[RPBE molecular dynamics] bare Pt(111), one impact of a neutral 14.3 eV Xe atom, incident at 45° from the normal, on a line that passes 1.40 Å from Pt at the top and 1.12 Å from Pt at the top, slab at 0 K (remark: not checked against measurements; one trajectory, not a mean): kinetic energy of the reflected Xe = 7.61 eV, share of its energy that the reflected Xe keeps = 53.2 %